DFT results

amorphous SiO2 with 4.1 OH per nm², reaction O-H* + AlMe2(OiPr) → O-AlMe(OiPr)* + CH4 (AlMe2(OiPr) = isopropoxodimethylaluminium), 1.45 nm² cell by rev-vdW-DF2//r2SCAN+rVV10 (remark: not checked against measurements; one patch of a glass that a learned potential made; the gaseous product is hardly bound there; the slab has a lower form) => final-state energy with products adsorbed, relative to reactants at infinite separation -2.19 eV
surface reaction CH3C(C)CHC(CH2)CH2* + O* ⟶ CH3C(C)CC(CH2)CH2* + OH* on the Ru(10-15) slab by RPBE//rev-vdW-DF2 (remark: not checked against measurements) => reaction energy for separately adsorbed reactants and products 0.49 eV